Simulation summary

| Compound | Symmetry | Theory | Result |
|---|---|---|---|
| CaFr₂H₄ | I4/mmm | DFT-PBEsol | mean atomic volume 23.0 Å³/atom |
| LuNaTe₂ | P3̄m1 | PET-OMat-S (machine-learned potential) | G_H 17.60 GPa; VRH-averaged elastic modulus E 44.23 GPa; elastic tensor component C11 61.53 GPa; elastic tensor component C12 19.92 GPa; elastic tensor component C13 15.32 GPa; elastic tensor component C33 50.59 GPa |
| ZnMgSrN₂ | I4mm | DFT-PBEsol | enthalpy of formation -0.42 eV atom⁻¹ |
| TiZr₃P₂Te₄ | Pm | HSE06+D3(BJ) | enthalpy of formation -1.26 eV atom⁻¹ |